ωB97X-D3(BJ) gives gaseous P2H4⁺ (doublet, cation of: diphosphane) a phosphorus–hydrogen bond length of 1.407 Å and a R_P–P of 2.121 Å.